Calculated properties

Compound  Space group  Functional  Remark  E_form [eV atom⁻¹]
YbMg2Sb2  P-3m1, #164  r2SCAN+D3(BJ)  doubtful: it includes the strain energy of another functional's geometry  -0.90